Computed values

TaSe4 in P4/mcc; DFT-PBEsol; volume 22.0 Å³ per atom
tetragonal Cu8Pt(BC4N4)7(CN)4 in P-42m, No. 111; DFT-r2SCAN (remark: the magnetic order is undecided); magnetic moment 0.01 μB per atom
monoclinic Cu2Al2TeS3 in C2, No. 5; DFT-HSE06; volume 20.7 Å³ per atom
BiInO3 in Pna21; DFT-r2SCAN; electronic permittivity by r2SCAN 5.44
AgCdGaTe3 in Cm; r2SCANh; volume 32.1 Å³ per atom
orthorhombic CaRhO3 in Cmcm, No. 63; DFT-r2SCAN; formation energy -1.92 eV per atom
(110) tetragonal Mn3FeGa4 surface in P4/mmm, No. 123; DFT-r2SCAN; work function 4.46 eV
(112) tetragonal Fe2CoSi surface in P4/nmm, No. 129; DFT-r2SCAN; surface energy 2.32 J/m²
tetragonal ZnIn2SnP4 in I-42m, No. 121; derived from a search for surface states (r2SCAN) (remark: may differ on a face or cut of like energy); share of the crystal's semilocal gap that the face keeps 81 %
La2PbHO in P4/nmm; r2SCAN+rVV10; mean surface energy of the equilibrium shape 0.97 J/m²; flatness of the equilibrium shape 1.088; elongation of the equilibrium shape 1; sphericity of the equilibrium shape 0.94; formation energy of a 5 nm particle -1.634 eV per atom
Lu4HfN5 in I4/mmm, (001) surface; DFT-r2SCAN; surface energy 1.36 J/m²
GaAs (gallium arsenide); derived from r2SCAN, and from the RPA on the lowest face (on RPBE's orbitals, with r2SCAN's relaxation); Griffith toughness by the RPA 0.45 MPa √m